[r²SCAN] Ir3YRa4O12 (R-3m): Bader partial charge averaged over Ra sites = 1.65 e, Bader partial charge averaged over Y sites = 2.19 e, Bader partial charge averaged over Ir sites = 1.73 e, Bader partial charge averaged over O sites = -1.17 e
[r2SCAN+U+rVV10] MoS2Cl3 (P2_1/c): volume per atom = 22.2 Å³/atom
[r²SCAN] Tb2O2Te (I4/mmm): elastic stiffness constant C11 = 199 GPa, elastic stiffness constant C12 = 46.7 GPa, elastic stiffness constant C13 = 42.9 GPa, elastic stiffness constant C33 = 136 GPa, elastic stiffness constant C44 = 23.5 GPa, elastic stiffness constant C66 = 65.2 GPa
[r2SCAN+rVV10] CrSeBr (Pmmn): Bader partial charge averaged over Cr sites = 1.33 e, Bader partial charge averaged over Se sites = -0.79 e, Bader partial charge averaged over Br sites = -0.54 e